[r²SCAN] InNaRb2F6 [I4/m, #87] (remark: doubtful): hole mass (harmonic mean over directions) = 3.350 m_e, shear modulus (Hill average) = 25.45 GPa, Young's modulus (Hill average) = 64.11 GPa, elastic constant C11 = 76.99 GPa, elastic constant C12 = 32.85 GPa
[TASK] LaCaAsS [R3m, #160]: hole mass (harmonic mean over directions) = 0.707 m_e